Computed values

Task: estimate the HSE06 on r2SCAN+rVV10 geometries result for a bilayer of α-In2Se3-type Al2Te3 (fourfold side down) on α-In2Se3-type Al2Te3 (fourfold side up) in AcBbA BaAcB stacking (bottom-up stacking notation, uppercase anions) (remark: not checked against measurements).
Answer: valence band maximum relative to the vacuum above (at 0.30 of the way from Γ to M) -6.034 eV, share of the valence band maximum on layer 1 from the bottom 50 %, share of the valence band maximum on layer 2 from the bottom 50 %, conduction band minimum relative to the vacuum above (at 0.91 of the way from Γ to M) -4.696 eV, share of the conduction band minimum on layer 1 from the bottom 50 % and share of the conduction band minimum on layer 2 from the bottom 50 %

Q: What does r2SCAN+rVV10 on rescaled rev-vdW-DF2 geometries give for the Ru(10-11) slab with a single Ag-for-Ru substitution at 2.3 Å depth (remark: the same calculation in rev-vdW-DF2 missed its lab check on pure metals)?
A: The substitution energy (Ag taken from solid Ag, Ru returned to solid Ru) is 2.27 eV and the segregation energy (from the like site 4.4 Å deep, negative if this site is favored) is 0.42 eV.

Q: What does LAK on r2SCAN geometries give for an In atom (neighbours O at 2.03, 2.05, 2.11 and 2.12 Å; nearest metal Zn at 3.15 Å; 2.53 Å from the defect) at interstitial H (charge +1; as a hydroxyl; nearest metals In at 2.5 Å, In at 2.7 Å, In at 2.8 Å, Zn at 2.9 Å and Zn at 3.1 Å) in amorphous mixed oxide of indium, gallium and zinc in the atomic proportions 2:1:3 (remark: such values missed their lab check, which had only other elements; a learned potential made the glass)?
A: The quadrupole coupling C_Q of ¹¹⁵In is -158 MHz and the field-gradient asymmetry η is 0.64.

Task: estimate the HSE result for H_{i} in zinc-blende aluminium arsenide (total magnetic moment 0 μB for q = +1 and 1 μB for q = 0) (remark: one charge is never the lowest (negative U); one vibration describes it poorly; from an extrapolated curve; such barriers missed their lab check, and real ones can be far lower).
Answer: classical capture barrier from the configuration-coordinate curves (electron capture at charge +1) 0.12 eV, Marcus capture barrier (electron capture at charge +1) 0.13 eV and Marcus capture barrier (hole capture at charge 0) 0.02 eV

Task: estimate the r2SCAN ΔSCF on r2SCAN+rVV10 geometries result for a surface N atom (bonded to 3 Si, and to Hf of the adsorbate; level with the adsorbate-free surface's top heavy atom; one of 2 alike) beside intact adsorbed HfCl4 on bare β-Si3N4(10-10) (coverage 0.76 per nm²) (remark: its lab check passed, but had no case like this; partly dissociated, with a bond stretched by over 18%; at best metastable, as a reacted form is lower).
Answer: core-level N 1s binding energy (from the vacuum level of the adsorbate-free surface, calibrated to one measured line) 404.47 eV, core-level N 1s binding-energy shift (relative to the substrate's own line) 0.96 eV, initial-state part of the N 1s shift (relative to the substrate's own line) 1.11 eV and final-state (screening) part of the N 1s shift (relative to the substrate's own line) -0.15 eV

Q: What does HSE06 on r2SCAN geometries give for an O atom (bonded to 4 Zn at 1.95 to 2.03 Å) in amorphous mixed oxide of indium, gallium and zinc in the atomic proportions 1:1:2 (defect-free quenched configuration #8) (remark: such values missed their lab check; a learned potential made the glass)?
A: The quadrupole coupling C_Q of ¹⁷O is -1.82 MHz.

Q: What does ωB97M-V/C-PCM//B3LYP-D4 give for cleavage of the Si–O bond in Si(OSiH3)(CH3)2-OSiH3, a molecular model of low-k organosilicate glass, by the H2PO4⁻ ion in water (3 extra explicit H2O, [etchant] = 1 M, associative pathway) (remark: this method missed its lab check)?
A: The Gibbs energy of the reactant complex relative to the separated reactants (25 °C) is 32.3 kJ/mol, the Gibbs energy of the intermediate relative to the separated reactants (adduct, 25 °C) is 77.6 kJ/mol, the Gibbs energy of the second transition state relative to the separated reactants (Si-O breaks and H transfer, 25 °C) is 77.9 kJ/mol and the Gibbs energy of the product complex relative to the separated reactants (25 °C) is 22.1 kJ/mol.

Task: estimate the HISS result for the Vac_{O}-H_{i} complex in ordered Hf0.5Zr0.5O2 in Pc (O site, CN = 2 Hf + 2 Zr, ⟨d⟩ = 2.19 Å, M = 1 μB (q = 0) and 0 μB (q = -1), metastable geometry for q = 0) (remark: one charge is never the lowest (negative U); the host also self-traps holes; such values missed their lab check).
Answer: vertical emission energy if radiative (hole capture at charge -1) 4.31 eV and vertical photoionization energy (hole release from charge 0) 6.49 eV